{"compound": "LaCl3(10-10)", "system": "top La atom (originally bonded to 8 Cl) carrying 3 Br (the surface has 3 Cl fewer), 1.96 nm² cell", "method": "r2SCAN+rVV10", "Bader partial charge on the lanthanum atom [e]": 2.10, "total Bader charge of the ligands [e]": -2.01, "outward displacement of the La atom [Å]": 0.04, "bond length from the La atom to its nearest bonded surface atom [Å]": 2.89, "number of surface atoms still bonded to the La atom": 5}